Calculated properties

reaction Mo((CH3)3CN)2(N(CH3)2)2* → Mo((CH3)3CN)2(N(CH3)2)* + N(CH3)2* on Mo(110) precovered with 9.1 CO per nm², A = 1.75 nm²
functional: rev-vdW-DF2
remark: this method missed its lab check on clean surfaces' barriers; it binds differently on the clean surface
transition-state energy relative to that on the clean surface, both referenced to the gas phase: 2.75 eV

reaction Rh(CH2CHCHCH2)(Cp)* + O* → Rh(CH2CHCHCH2)* + cyclo[CH(O)CHCHCHCH]* on Rh(211) precovered with 7.9 O per nm², A = 1.78 nm²
functional: optB88-vdW//rev-vdW-DF2
remark: the same calculation in rev-vdW-DF2 missed its lab check on clean surfaces' barriers; the surface itself rearranges; the layer rearranges into a higher form than its reference, and a lower one may exist; the clean surface's value is doubtful; only an estimate, as no saddle converged; the clean surface's cell may differ in width
transition-state energy relative to that on the clean surface, both referenced to the gas phase: 3.60 eV